When gaseous BCl2(NC4H8) (name: dichloro(pyrrolidino)borane) is calculated with ωB97M-V//ωB97X-D3(BJ) (remark: the ion is at best metastable), the root-mean-square (RMS) radius of the orbital occupied by the extra electron in the geometry-optimized anion is 2.3 Å.